Q: What does PET-OMat-S (machine-learned potential) give for the (10-10) surface of lutetium trifluoride (P-3m1) (16.5 Å thick layer)?
A: The surface energy σ is 0.37 J m⁻².

Q: What does r2SCAN+SOC give for the (100) surface of ThSbTe (P4/nmm) (8.8 Å film) (remark: doubtful: it includes the strain energy of another functional's geometry)?
A: The surface energy σ is 0.68 J m⁻².

Q: What does PBEsol give for the (11-20) surface of VMoN2 (P-6m2) (8.5 Å thick layer)?
A: The surface energy σ is 2.39 J m⁻².

Task: estimate the LDA result for the (010) surface of MgZnO2 (Pmc21) (5.6 Å thick layer) (remark: doubtful: it includes the strain energy of another functional's geometry).
Answer: surface energy σ 1.49 J m⁻²